ordered Sn0.5Ge0.5O2 (P21/c, no. 14), (0 0 1) surface plane by DFT-r2SCAN -> specific surface energy 1.2 J m-2
Ca2SeS (P63/mmc), (10-10) surface by r2SCAN+rVV10 -> specific surface energy 0.8 J m-2
Ru2PtGa3 (Cmmm, no. 65), (1 0 0) surface plane by DFT-r2SCAN -> specific surface energy 1.8 J m-2
Zr4Ti2TaMoSe16 (C2/m, no. 12), (0 0 1) surface plane by r2SCAN+rVV10 -> specific surface energy 0.2 J m-2
Na2LuBiTe4 (Imma, no. 74), (1 1 2) surface plane by r2SCAN+rVV10 -> specific surface energy 0.5 J m-2
Ag16Ga8AlB7O32 (I-4, no. 82), (1 0 3) surface plane by DFT-r2SCAN (remark: may be polar) -> specific surface energy 1.1 J m-2
monoclinic LaS2, (1 0 0) surface plane by r2SCAN+rVV10 -> specific surface energy 0.7 J m-2
Y3Ni11 (Fm-3m, no. 225), (1 1 1) surface plane by DFT-r2SCAN -> specific surface energy 1.5 J m-2
PtTiS4 (P3m1, no. 156), (10-13) surface plane by r2SCAN+rVV10 -> specific surface energy 0.8 J m-2
Sr2CdWO6 (P21/c), (010) surface by r2SCAN+rVV10 -> specific surface energy 1.2 J m-2
Pd3AgSn4 (P63/mmc), (11-20) surface by DFT-r2SCAN -> specific surface energy 0.8 J m-2
NaAl5ON5H (C2/m, no. 12), (1 0 0) surface plane by DFT-r2SCAN -> specific surface energy 0.2 J m-2
Cs8(SH)4(SeH)3F (Pm, no. 6), (1 1 0) surface plane by r2SCAN+rVV10 -> specific surface energy 0.2 J m-2
Be2SnSiP4 (I-4), (123) surface by DFT-r2SCAN (remark: may be polar) -> specific surface energy 1.2 J m-2
YCuI4 (P4/nbm, no. 125), (1 1 1) surface plane by r2SCAN+D4 -> specific surface energy 0.1 J m-2
Pd2CuAl (Fm-3m, no. 225), (1 1 1) surface plane by DFT-r2SCAN -> specific surface energy 1.7 J m-2
ordered NbFeGe0.5Si0.5 (Pmc21, no. 26), (0 1 1) surface plane by DFT-r2SCAN -> specific surface energy 2.5 J m-2
NaHf3N4 (P63/mmc, no. 194), (0001) surface plane by DFT-r2SCAN (remark: may be polar) -> specific surface energy 1.6 J m-2
Sc2InGe2 (P4/mbm, no. 127), (2 1 0) surface plane by DFT-r2SCAN -> specific surface energy 0.8 J m-2
Mg6TiO8 (Fm-3m, no. 225), (1 0 0) surface plane by DFT-r2SCAN -> specific surface energy 1.1 J m-2
Cu2CdSiS4 (P21/m, no. 11), (0 0 1) surface plane by r2SCAN+rVV10 -> specific surface energy 0.3 J m-2
ScNi4Ge (F-43m, no. 216), (2 1 1) surface plane, treated as non-magnetic by DFT-r2SCAN -> specific surface energy 1.7 J m-2
Ti4NbOs (C2/m), (310) surface by DFT-r2SCAN -> specific surface energy 2.2 J m-2
MnGa (Pnma), (102) surface by DFT-r2SCAN -> specific surface energy 1.2 J m-2